Simulation summary

r2SCAN meta-GGA predicts that tetragonal Cu1 Ga1 S4 Zn2 (I-4, No. 82) (remark: without LO-TO splitting) has a maximum zone-center phonon frequency (no LO-TO splitting) of 358 1/cm.

r2SCAN meta-GGA predicts that trigonal ZnSnN2 (zinc tin nitride) (P3m1, No. 156) (remark: without LO-TO splitting) has a maximum zone-center phonon frequency (no LO-TO splitting) of 687 1/cm.